DFT results

At the DFT (r2SCAN) level, Sr2MnPt3Ga4 (space group P-4m2) shows a states at the Fermi level of 0.51 per eV per atom.
According to DFT (r2SCAN), Y2AgGa3 (space group Fmmm) has a states at the Fermi level of 0.48 per eV per atom.
At the DFT (r2SCAN) level, HfSb (space group #198) shows a states at the Fermi level of 0.40 per eV per atom.
According to DFT (r2SCAN), TiIrPdAl (space group #119) has a states at the Fermi level of 0.29 per eV per atom.
According to DFT (r2SCAN), YAg8Zn4 (space group #139) has a states at the Fermi level of 0.35 per eV per atom.
At the DFT (r2SCAN) level, antifluorite Rh2As shows a states at the Fermi level of 0.34 per eV per atom.
According to DFT (r2SCAN), TbIr2Ge2 (space group #129) has a states at the Fermi level of 0.45 per eV per atom.
According to DFT (r2SCAN), ScUSe3 (space group #63) has a states at the Fermi level of 0.10 per eV per atom.